compound & case & method & remark & result \\
\hline
an O vacancy with added H near the interface of SiO2 on Si0.5Ge0.5(001) strained to Si & 0.3 Å into the Si0.5Ge0.5 from interface 1 & TASK & one site in one model; the same calculation in HSE06 missed its lab check & transition level above valence band of Si0.5Ge0.5 (+1/0) 0.18 eV; transition level above valence band of Si0.5Ge0.5 (0/-1) 0.19 eV \\
Ge vacancy with added H near the interface of pseudomorphic Si0.5Ge0.5 on Si(001) & Si$_{0.5}$Ge$_{0.5}$ side of interface 1, d = 3.5 Å & TASK & one site in one model; the same calculation in HSE06 missed its lab check & transition level above valence band of Si0.5Ge0.5 (0/-1) 0.25 eV; transition level above valence band of Si0.5Ge0.5 (-1/-2) 0.60 eV \\